* the reaction RuO2* → RuO* + O* on Ru(0001) precovered with 3.9 C per nm², 1.02 nm² cell: RPBE//rev-vdW-DF2 (remark: the layer rearranges into a higher form than its reference, and a lower one may exist; the search may have missed a lower arrangement of the layer) activation energy of the reverse reaction from the separately adsorbed products 0.45 eV
* reaction Al(acac)(CH3)* → Al(acac)* + CH3* on Al-terminated θ-CuAl2(001) precovered with 10.9 O per nm², 1.46 nm² cell, acac: acetylacetonate: optB88-vdW//rev-vdW-DF2 (remark: the same calculation in rev-vdW-DF2 missed its lab check on clean surfaces' barriers; the surface itself rearranges; the layer rearranges into a lower form than its reference; an adsorbed state may be short-lived; the layer has a lower arrangement that the search missed; the barrier may be too high, as the path starts above the reactants' lowest state; counts from the reactant's rearranged layer; the top may be too high, as its layer is in a higher form than the reactant's; may include a further rebuilding of the surface; the path may rise further; only an estimate, as no saddle converged) activation energy of the reverse reaction from the separately adsorbed products 2.28 eV
* reaction CpH* → (Cp)* + H* on Al/Ni-terminated NiAl(110) precovered with 6.4 Al(CH3) per nm², 0.94 nm² surface supercell: RPBE//rev-vdW-DF2 (remark: the layer rearranges into a higher form than its reference, and a lower one may exist) activation energy of the reverse reaction from the separately adsorbed products 2.74 eV, apparent activation barrier, referenced to the gas-phase reactant 4.21 eV
* surface reaction CH3C(O)CHC(CH2)O(ads) → CH3CCHC(CH2)O(ads) + O(ads) on Co/Si-terminated CoSi(100) with 15.4 Si adatoms per nm², 1.17 nm² surface supercell: optB88-vdW//rev-vdW-DF2 (remark: the same calculation in rev-vdW-DF2 missed its lab check on clean surfaces' barriers; the surface itself rearranges; the layer rearranges into a higher form than its reference, and a lower one may exist) activation energy of the reverse reaction from the separately adsorbed products 1.58 eV, ETS(covered) − ETS(clean), both relative to the gas phase -1.03 eV
* surface reaction SiH4_ads → SiH3_ads + H_ads on Mo(110) with 7.1 × 10¹⁴ cm⁻² of preadsorbed F, 1.12 nm² surface supercell: RPBE//rev-vdW-DF2 (remark: the layer rearranges into a higher form than its reference, and a lower one may exist; an adsorbed state may be short-lived) activation energy of the reverse reaction from the separately adsorbed products 0.32 eV
* the reaction Si2H6* + Cl* → SiH3SiH2* + HCl* on Rh(111) precovered with 6.0 Cl per nm², 1.01 nm² cell: r2SCAN+rVV10//rev-vdW-DF2 (remark: the same calculation in rev-vdW-DF2 missed its lab check on clean surfaces' barriers; a bond is so stretched that an adsorbate may be little more than its pieces; an adsorbed state may be short-lived; the path may rise further; only an estimate, as no saddle converged; the slab's lower magnetic state isn't used) activation energy of the reverse reaction from the separately adsorbed products 3.08 eV
* reaction MoO2Br2* + Si* → MoO2Br* + SiBr* on Si-terminated tetragonal MoSi2(112) precovered with 12.1 O per nm², 1.24 nm² surface supercell: RPBE//rev-vdW-DF2 (remark: the surface itself rearranges; the layer has a lower arrangement that the search missed; the barrier may be too high, as the path starts above the reactants' lowest state; the saddle has no imaginary mode on a rigid slab; the layer rearranges into a higher form than its reference, and a lower one may exist; may include a further rebuilding of the surface) activation energy of the reverse reaction from the separately adsorbed products 3.32 eV
* reaction NH* + O* → OH* + N* on Si-terminated CoSi2(111) precovered with 16.1 Si per nm², 1.12 nm² surface supercell: RPBE//rev-vdW-DF2 (remark: the surface itself rearranges) activation energy of the reverse reaction from the separately adsorbed products 0.72 eV
* the reaction SiCl2* → SiCl* + Cl* on Si-terminated C54-TiSi2(111) precovered with 17.6 Si per nm², 1.36 nm² cell: RPBE//rev-vdW-DF2 (remark: the surface itself rearranges; the layer rearranges into a lower form than its reference; an adsorbed state may be short-lived; the layer has a lower arrangement that the search missed; the search may have missed a lower arrangement of the layer) activation energy of the reverse reaction from the separately adsorbed products 0.79 eV
* H2* → 2 H* on EtCp-precovered Ir(111) (2.5 EtCp/nm²), 1.61 nm² surface supercell: rev-vdW-DF2 (remark: this method missed its lab check on clean surfaces' barriers; the saddle is mainly another motion than the bond's breaking) activation energy of the reverse reaction from the separately adsorbed products 1.19 eV, apparent activation barrier, referenced to the gas-phase reactant 0.34 eV
* reaction Al(CH3)* → Al* + CH3* on Al/Sc-terminated Al3Sc(111) precovered with 9.5 C per nm², 1.16 nm² surface supercell: RPBE//rev-vdW-DF2 (remark: the surface itself rearranges; the layer rearranges into a lower form than its reference; an adsorbed state may be short-lived; the layer has a lower arrangement that the search missed; the barrier may be far too high, as the path may not begin at the reactant's lowest pose; may include a further rebuilding of the surface; the products may have a lower form, or attract; the top lies below the separated reactants or products) activation energy of the reverse reaction from the separately adsorbed products -0.42 eV
* surface reaction CH3C(CH3)NC(ads) → CH3C(CH2)NC(ads) + H(ads) on Ni/Si-terminated NiSi(111) with 13.0 Si adatoms per nm², 1.16 nm² surface supercell: RPBE//rev-vdW-DF2 (remark: the surface itself rearranges) activation energy of the reverse reaction from the separately adsorbed products 1.11 eV